Crystal  Case  Functional  Cr-C distance (min.) [Å]
gaseous Cr(CO)5(OH2)⁻  doublet, in loosely held pieces, anion of: aquapentacarbonylchromium  ωB97X-D3(BJ)  1.815